Computed values

[DFT (r2SCAN)] orthorhombic HfO2 (space group #29), substitutional fluorine impurity at the oxygen site neighboring hydrogen in an interstitial position, charge 0, at a 3-fold site of O, C1 symmetry, local vibrational mode: the 2nd highest of 3: KE(defect H)/KE(mode) = 0.95